Computed values

## ordered GaP<sub>0.5</sub>As<sub>0.5</sub>, (110) thin film, about 10 Å thick
SOGGA results
ionization potential: 4.8 eV

## InGaAl4P6 [P3m1, #156]
HSE06 hybrid DFT results
calculated widest gap near the Fermi level: 1.801 eV
calculated gap between filled and empty levels: 1.801 eV